Simulation summary

reaction Ru(acac)3* + O* → Ru(CH3C(O)CHC(CH2)O)(acac)2* + OH* on Ru(10-15) precovered with 5.9 O per nm², 1.69 nm² cell, acac: acetylacetonate; rev-vdW-DF2 (remark: this method missed its lab check on clean surfaces' barriers; the layer rearranges into a higher form than its reference, and a lower one may exist; the search may have missed a lower arrangement of the layer; the clean surface's cell may differ in width); energy of the transition state less that on the clean surface, both relative to the gas: 3.08 eV
an extra Rh atom in amorphous Ta2O5, Fermi level at mid-gap; r2SCAN+rVV10 on r2SCAN geometries (remark: not checked against measurements; a learned potential made the glass); most stable charge state: 2 e
alpha-quartz SiO2, (Zr_Si + N_O) complex, charge +2, spin 1/2, about C1 symmetry, nucleus: Zr with 6 O at 1.87 to 2.89 Å and 1 N at 2.17 Å, part of the defect, 2.17 Å from the atom with the most spin; HSE06 (remark: the isotropic part lacks core polarization); axial ⁹¹Zr hyperfine coupling b (A∥ = a + 2b): -1.97 MHz
monoclinic HfO2, (V_O + Lu_Hf) complex, oxygen site having 3 hafnium neighbours, mean distance 2.08 Å, excess of spin-up over spin-down worth 0 μB at charge -1 and 1 μB at charge -2; HSE06 (remark: the pair isn't bound at some charges; such energies were too low in their lab check); vertical photoionization energy (electron release from charge -2): 0.93 eV
CH3CH2I adsorbed on Mo(110) precovered with 10.7 CO per nm², 1.12 nm² cell; rev-vdW-DF2 (remark: this method missed its lab check on clean surfaces); adsorption energy (negative if bound): -0.44 eV; change in adsorption energy from the clean surface (positive if weaker): 0.97 eV
wurtzite AlN (space group P63mc), C on N's site next to a vacancy of Al, net spin 1 μB at charge +3 and 0 μB at charge +2; HISS (remark: it has rearranged away from the named sites; the same atoms are lower as another defect; an unsure charge correction; this method missed its lab check); transition level above valence band (+3/+2): 1.46 eV; transition level below conduction band (+3/+2): 5.16 eV
Si dangling bond (backed by two C and one N) with added OH near the interface of nitrided SiO2 on 4H-SiC(11-20), distance 0.7 Å from interface 2 into 4H-SiC; r²SCAN (remark: one site in one model; shallow levels aren't counted; a lower structure may be missing; its depth differs with its charge); stable charge across the gap of 4H-SiC: 0.00 e
GaN, (H_i + F_N) complex, total magnetization (μB): 0 for q = +3, 1 for q = +2; HISS (remark: one charge is never the lowest (negative U); the pair isn't bound at some charges; one vibration describes it poorly; such barriers missed their lab check, and real ones can be far lower); classical capture barrier from the configuration-coordinate curves (hole capture at charge +2): 0.76 eV
Si-terminated IrSi(011) with one Si atom in the surface plane replaced by Zr, lattice parameters b < a < c; rev-vdW-DF2; height of Zr above the clean surface's top atoms: 0.56 Å; displacement of Zr from the lattice site: 0.58 Å; distance from Zr to the nearest Ir: 2.62 Å; distance from Zr to the nearest Si: 2.89 Å; Bader charge of Zr: 1.46 e; largest displacement of a host atom: 0.27 Å
trigonal HfS2 (space group P-3m1), 1T, uniaxial stress, tensile along [0001], other stress components fully relaxed; r2SCAN+rVV10; transverse strain (perpendicular to the load and to [2-1-10], at 1% tensile strain): 0.0 %; transverse strain (perpendicular to the load and to [2-1-10], at 2.5% tensile strain): -0.1 %; transverse strain (perpendicular to the load and to [2-1-10], at 5% tensile strain): -0.1 %; transverse strain (perpendicular to the load and to [2-1-10], at 7.5% tensile strain): -0.1 %; transverse strain (perpendicular to the load and to [2-1-10], at 8.8% tensile strain): -0.2 %; transverse strain (perpendicular to the load and to [2-1-10], at 10% tensile strain): -0.2 %
adsorbate-free Ir(111), band of the rock of CH2 bonded to two C (the lower in wavenumber of 2 such; 2 modes per cell) at the reacting site after the step Ru(EtCp)2 → C14H17Ru* + H* (Ru(EtCp)2 dissociates at a C-H bond of an ethyl's CH3), supercell cross-section 1.0 nm²; rev-vdW-DF2 (remark: not checked against measurements; the product may have lower forms); infrared intensity (per cell, field normal to the surface): 3.0 km/mol
bare bixbyite In2O3(111), surface O atom (bonded to Mo of the adsorbate; 3.4 Å above the adsorbate-free surface's top heavy atom) beside reacted MoF6 (split into F5MoO (with O from the slab, on In) and F (on In)), coverage 0.56 per nm²; r2SCAN+rVV10 (remark: other products may be lower); bond length O-Mo (to the adsorbate): 1.66 Å
a free-standing (100) film of 8 cation layers cut from tetragonal (P42/nmc) Hf0.5Zr0.5O2, indexed on a 3.6 × 3.6 × 5.2 Å cell, Hf and Zr in alternate planes, with 1 HF taken up on each face per 37 Å² cell; r2SCAN+rVV10 (remark: the same calculation in HSE06 missed its lab check; it may have no barrier to the lower form; sensitive to the arrangement of H; only metastable; the k-mesh can miss a band edge); ionisation energy (from the bulk band edge, mean of both faces): 7.64 eV